HSE06 run on Hf1 Mo3 N6 Nb2 [P312], Ta_{Nb} (site 2 of 2), on 1 of 6 sublattice sites finished: DOS within ~0.4 eV of EF = 0.302 states/eV per atom
PBEsol+D3(BJ) run on Al3 Cu1 Ge2 In3 [P-62m] finished: DOS within ~0.4 eV of EF = 0.371 states/eV per atom, isotropic shear modulus μ (Hill approximation) = 24.86 GPa, Hill-averaged Young's modulus = 67.49 GPa, C11 = 106.6 GPa, C12 = 73.32 GPa, C13 = 58.68 GPa
r2SCAN+rVV10 run on Cu2 Mo1 Nb3 Ni2 [P4mm] finished: DOS within ~0.4 eV of EF = 0.900 states/eV per atom
GGA-PBEsol run on Ce2 Fe12 P7 [P-6], Se_{P} (site 1 of 3), on 1 of 14 sublattice sites finished: DOS within ~0.4 eV of EF = 0.990 states/eV per atom, spin polarization near EF = 4.38 %, total spin moment per cell = 2.291 μB, maximum atom-resolved spin moment = 0.936 μB
BEEF-vdW run on Co1 In1 Pt6 [Pmmm] finished: DOS within ~0.4 eV of EF = 0.966 states/eV per atom, maximum atom-resolved spin moment = 2.095 μB
r2SCAN+SOC run on La2IrRh3Ga4 [P-4m2] finished: DOS within ~0.4 eV of EF = 0.476 states/eV per atom
GGA-PBEsol run on aluminum diboride [P6/mmm], Pd_{Al}, on 1 of 24 sublattice sites finished: DOS within ~0.4 eV of EF = 0.133 states/eV per atom
rVV10 run on Au1 F12 Sb2 [P-1], H_{i}^{×}, 30-atom supercell (remark: doubtful: the average over energy may be far from the value at the Fermi level itself, and can even change the other way) finished: DOS within ~0.4 eV of EF = 0.220 states/eV per atom
GGA-PBEsol run on Al3 Ca2 Pt1 [P63/mmc], V_{Ca}^{×}, 36-atom supercell finished: DOS within ~0.4 eV of EF = 0.403 states/eV per atom
HSE12s run on Ag2 Ca4 Ga1 In1 [R-3m] finished: DOS within ~0.4 eV of EF = 0.542 states/eV per atom
GGA-PBEsol run on Hf1 Si1 W1 [Pnma], V_{Si}^{×}, 24-atom supercell finished: DOS within ~0.4 eV of EF = 0.447 states/eV per atom
r²SCAN run on Cd1 Ga11 Sc4 [Amm2], small pair separation finished: DOS within ~0.4 eV of EF = 0.321 states/eV per atom, energy of the pair relative to the two isolated defects = -0.009 eV